[HSE06 ΔSCF] SiO2 on Si(001) (model 2), Si atom (bonded to 3 Si at 2.28 to 2.35 Å; 0.0 Å from the defect's centre; 1.2 Å into the Si from the interface) at a Si dangling bond (backed by three Si, a centre of the Pb family) (charge -1; 1.2 Å into the Si from the interface) in a stack (remark: atoms' shifts narrowly missed their lab check; one small model of the interface; the frozen core made Si's shifts 12% too large in test molecules): core-level Si 2p binding-energy shift (relative to the mean line inside the Si without the defect) = -1.53 eV
[r2SCAN ΔSCF] diamond cubic Si (space group Fd-3m), Al on Si's site next to interstitial O, charge +1, atom: Si with 1 O at 1.81 Å and 3 Si at 2.33 to 2.48 Å, 1.8 Å from the defect (remark: such values missed their lab check; one k-point can split like atoms by about 0.3 eV; the frozen core may make Si's shifts 10 to 20% too large): core-level Si 2p binding-energy shift (relative to the perfect crystal) = 1.60 eV, initial-state part of the Si 2p shift (relative to the perfect crystal) = 1.52 eV, final-state (screening) part of the Si 2p shift (relative to the perfect crystal) = 0.08 eV